DFT results

## β-gallium(III) oxide (C2/m), complex of a vacant Ga site and Ca at the Ga position, on the Ga site with 4 O neighbours at a mean 1.84 Å and the Ga site with 6 O neighbours at a mean 2.00 Å, net spin 1 μB at charge -1 and 0 μB at charge -2
DD-r²SCAN results
remark: one charge is never the lowest (negative U); the carrier changes its orbital on the way; the host also self-traps holes; such barriers missed their lab check, and real ones can be far lower
Marcus capture barrier (hole capture at charge -2): 0.29 eV

## Si(111), with one H on each top Si atom, band of the C-C stretch of CH3 bonded to C (mixed with the N-C stretch of CH2 bonded to C and N; the lower in wavenumber of 2 such; 3 modes per cell) at the reacting site after the step Si-H* + Hf(NEtMe)4 → Si-Hf(NEtMe)3* + HNEtMe, 1.2 nm² cell
r²SCAN+rVV10 results
remark: the product may have lower forms
harmonic wavenumber (intensity-weighted mean): 894 cm-1
harmonic wavenumber with D in place of H: 739 cm-1

## interstitially incorporated Co in amorphous GeS2, charge 0, mean over cells
HSE06 on r²SCAN geometries results
remark: not checked against measurements; a learned potential made the glass; charge or spin leaves the guest in some cells; an electronic state is unsure; the guest binds to a flaw of the glass in some cells
barrier to migrate 10 Å from its lowest site: 1.64 eV

## HZO (HfZrO4) (Pc), complex of Y at the Zr position and Sc at the Hf position, polar orthorhombic phase, Hf and Zr in alternate (001) planes, charge -1, spin 1/2, about C1 symmetry, nucleus: Sc with 7 O at 2.11 to 2.33 Å, part of the defect, 2.12 Å from the atom with the most spin
r²SCAN on HSE06 geometries results
remark: this charge is never the stable one
net spin on the atom (in its Voronoi cell): -0.012 electrons

## amorphous gallium zinc oxide with an atomic Ga:Zn ratio of 5:1, O atom (bonded to 3 Ga; 3.53 Å from the defect) at an O vacancy (charge 0; the missing O was bonded to 3 Ga; nearest metals Ga at 1.2 Å, Ga at 1.7 Å, Ga at 2.6 Å, Ga at 3.1 Å and Ga at 3.1 Å)
r2SCAN results
remark: not checked against measurements; a learned potential made the glass; includes a lasting rearrangement of the glass; with the core hole its sign may differ
initial-state O 1s binding-energy shift (relative to its element's mean in the defect-free film): 0.54 eV
initial-state O 1s binding-energy shift (relative to the same atom without the defect): 0.10 eV

## RuSi (Pm-3m), in uniaxial strain normal to (110), lateral lattice held
r2SCAN results
lowest phonon frequency (over a small supercell's wavevectors without the translations, negative if imaginary, at 6% tensile strain): 2.40 THz

## amorphous phase of In-Ga-Zn-O with 2:3:1 cation stoichiometry, O atom (neighbours Ga at 1.81 Å (which has 4 O), Ga at 1.87 Å (4 O), Zn at 1.92 Å (4 O); 2.65 Å from the defect) at an O vacancy (charge 0; the missing O was bonded to 1 In, 2 Ga and 1 Zn; nearest metals In at 1.6 Å, Ga at 1.7 Å, Ga at 2.3 Å, Zn at 2.8 Å and Ga at 3.4 Å), 1 eV broadening, energy scale calibrated to ZnO's measured peak
r²SCAN with a full core hole results
remark: not checked against measurements; a learned potential made the glass
peak cross-section of the O K-edge absorption (1st of 3 peaks): 1.00 Mb
peak cross-section of the O K-edge absorption (2nd of 3 peaks): 1.02 Mb
peak cross-section of the O K-edge absorption (3rd of 3 peaks): 0.43 Mb

## H3PO4 cleavage of the Si–O bond at a Si(OH)–O corner of an otherwise H-terminated Si4O6 cage, a SiO2 cluster model, in water, 3 further explicit waters, etchant at 1 mol/L, associative path
ωB97M-V/C-PCM//B3LYP-D4 results
remark: this method missed its lab check
Gibbs energy of the reactant complex relative to the separated reactants (25 °C): 14.3 kJ/mol
Gibbs energy of the first transition state relative to the separated reactants (Si-O forms, 25 °C): 32.4 kJ/mol
Gibbs energy of the intermediate relative to the separated reactants (adduct, 25 °C): 28.5 kJ/mol
Gibbs energy of the second transition state relative to the separated reactants (Si-O breaks and H transfer, 25 °C): 60.0 kJ/mol
Gibbs energy of the product complex relative to the separated reactants (25 °C): -48.7 kJ/mol

## amorphous GeS2, reaction S-S + NH3 → S-NH2 + H-S of one molecule with one S-S bond, at one 2.06 Å bond picked as typical, with the attacked S bonded to 2 S, and the leaving S to 1 S and 1 Ge at an angle of 96° to the bond
r²SCAN on r²SCAN+rVV10 geometries results
remark: the same calculation in r2SCAN+rVV10 missed its lab check on reaction energies; a learned potential made the glass
reaction energy (from the free gas and the empty glass, negative if favourable): 0.43 eV

## hexagonal lanthana, complex of Si at the La position and N at the O position, charge +3, spin 1/2, on the O site with 4 La at a mean 2.39 Å, about C1 symmetry, nucleus: O with 5 La at 2.41 to 2.99 Å, 3.13 Å from the atom with the most spin
HSE06 results
isotropic ¹⁷O hyperfine coupling a: -6.05 MHz
axial ¹⁷O hyperfine coupling b (A∥ = a + 2b): -4.00 MHz
quadrupole coupling eQVzz/h of ¹⁷O: 1.15 MHz
field-gradient asymmetry η: 0.21
net spin on the atom (in its Voronoi cell): 0.023 electrons
net s spin on the atom (in its PAW sphere): 0.001 electrons

## monoclinic ZrO2 (P21/c), Pd on Zr's site, net spin 1 μB at charge -1 and 0 μB at charge -2, in a metastable form at charge -1
HISS results
remark: the host also self-traps holes; such values missed their lab check
vertical emission energy if radiative (hole capture at charge -2): 1.32 eV
vertical photoionization energy (hole release from charge -1): 3.83 eV

## gas-phase ligand exchange Rh(hfac)(CO)2 + SiH2Cl2 → RhCl(CO)2 + SiH2ClOC(CF3)(CHC(CF3)(O)), hfac: hexafluoroacetylacetonate
transition-state theory with Eckart tunneling on r²SCAN-D4//ωB97X-D3(BJ) results
remark: not checked against measurements; a lower saddle may exist
log10 of the rate constant in cm³ molecule⁻¹ s⁻¹ (100 °C, high-pressure limit): -28.8
log10 of the rate constant in cm³ molecule⁻¹ s⁻¹ (200 °C, high-pressure limit): -26.0
log10 of the rate constant in cm³ molecule⁻¹ s⁻¹ (300 °C, high-pressure limit): -24.1
log10 of the rate constant in cm³ molecule⁻¹ s⁻¹ (400 °C, high-pressure limit): -22.8